Calculated properties

matlockite-type SmOCl, (100) surface, film 3.9 angstroms in thickness by DFT (PBEsol) => work function 5.6 eV
PtGe2, film with its surfaces parallel to the (100) planes, ~12 Å thick, outermost Ge replaced by Cu by DFT-LDA => work function 4.6 eV
NbSSe, point defect Bi_Nb in a sheet, dopant: Bi, 25% by DFT (PBE) (remark: doubtful) => work function 5.9 eV
CrAs, film with its surfaces parallel to the (010) planes, thickness t ≈ 7 Å by r2SCAN meta-GGA => work function 5.0 eV
L11 CuNi, (10-10) surface, film 3.6 angstroms in thickness by DFT (PBE) => work function 4.8 eV
Al3Cu4 (R-3m, No. 166), (11-20) surface, film 5.4 angstroms in thickness by DFT (PBEsol) => work function 4.3 eV
VTiSi4 (F222, No. 22), (110) surface, film 4.0 angstroms in thickness by DFT (PBE) => work function 4.0 eV
Rh2CeP2 (P4/nmm, No. 129), (100) surface, film 4.1 angstroms in thickness by MS2 => work function 4.1 eV
rock salt HfN (Fm-3m, No. 225), (110) surface, film 4.8 angstroms in thickness by DFT (PBE) => work function 3.7 eV; vs experiment: HfN (Fm-3m): work function = 3.7 eV
h-WO3 (P6/mmm, No. 191), (11-20) surface, film 4.9 angstroms in thickness by BLYP => work function 5.7 eV; vs experiment: WO3 (phase not stated): work function = 6.7 eV (approximate, oxide layer formed on WSe2)
ZrHfN (Pmn21, No. 31), (100) surface, film 4.9 angstroms in thickness by DFT (PBE) => work function 3.4 eV
WTaSi4, film with its surfaces parallel to the (010) planes, ~8 Å thick ({001} of the parent tetragonal lattice), outermost Si replaced by Ge by DFT-LDA => work function 4.4 eV